First-principles data

We ran PBE on α-vanadia (#59) (remark: doubtful: it includes the strain energy of another functional's geometry) and found that its heat of formation is -2.29 eV per atom. As measured, it has a formation enthalpy of -370.6 kcal/mol (298.15 K).